DFT results

Compound, Symmetry, Theory, Remark, Mixing energy relative to MgSe and CaSe in the F-43m structure [meV atom⁻¹]
Ca5MgSe6, Cm, r2SCAN+rVV10, doubtful: it includes the strain energy of another functional's geometry, 13.91